Computed values

[rev-vdW-DF2] Si-terminated CoSi2(111) with an adlayer of CH3, supercell area of 1.12 nm² (remark: not checked against measurements; at best metastable in rev-vdW-DF2; a forced packing, past saturation): adsorption energy per adsorbate averaged over the adlayer, 12.6 per square nanometre, negative if bound = -1.42 eV
[ωB97M-V//ωB97X-D3(BJ)] gas-phase dissociative electron attachment e⁻ + InBr3(NCMe) → InBr2(NCMe)⁻ (as loosely held pieces) + Br, NCMe: acetonitrile (remark: not checked against measurements): 0 K thermochemical limit for the reaction = 0.14 eV